Computed values

Within r²SCAN, orthorhombic strontium lead mercury fluoride SrPb2HgF8 (Pmmm) is found to have an energy separation ΔE to the next valence band of 0.01 eV. cubic Mg2Hg2SF6 (Fd-3m) was studied in r²SCAN, where its energy separation ΔE to the next valence band equals 0.00 eV. LaMg2ZnP3 (P63/mmc) was studied in r²SCAN, where its energy separation ΔE to the next valence band equals 0.00 eV. orthorhombic rubidium silver tantalum sulfide RbAg2TaS4 (Ama2) was studied in r2SCAN+rVV10, where its energy separation ΔE to the next valence band equals 0.00 eV. monoclinic C11H18BNO5 (P21) was studied in r2SCAN+rVV10, where its energy separation ΔE to the next valence band equals 0.00 eV. Within r2SCAN+rVV10, orthorhombic yttrium indium telluride YInTe2 (Amm2) is found to have an energy separation ΔE to the next valence band of 1.60 eV. Within r²SCAN, tetragonal SrCaGe2N4 (I-4) is found to have an energy separation ΔE to the next valence band of 0.35 eV. Within r2SCAN+rVV10, rhombohedral Pt2BrCl (R3m) is found to have an energy separation ΔE to the next valence band of 0.73 eV. Within r2SCAN+rVV10, rhombohedral GaSi2HS (R3m) is found to have an energy separation ΔE to the next valence band of 0.00 eV. monoclinic sodium bismuth scandium selenide Na3Bi2ScSe6 (C2/m) was studied in r2SCAN+rVV10, where its energy separation ΔE to the next valence band equals 0.59 eV. Within r2SCAN+rVV10, triclinic potassium aluminum sulfide KAlS4 (P-1) is found to have an energy separation ΔE to the next valence band of 0.10 eV. HgCdSe2 (P-4m2) was studied in r2SCAN+rVV10, where its energy separation ΔE to the next valence band equals 0.00 eV. Within r2SCAN+rVV10, monoclinic C5H4NO3PSn (P21/c) is found to have an energy separation ΔE to the next valence band of 0.00 eV. monoclinic copper iridium sulfide CuIrS2 (C2/m) was studied in r²SCAN, where its energy separation ΔE to the next valence band equals 0.36 eV. monoclinic K2SiO2(NH2)2 (P21/c) was studied in r²SCAN, where its energy separation ΔE to the next valence band equals 0.00 eV. Within r2SCAN+rVV10, triclinic C38H12F10N4 (P-1) is found to have an energy separation ΔE to the next valence band of 0.30 eV.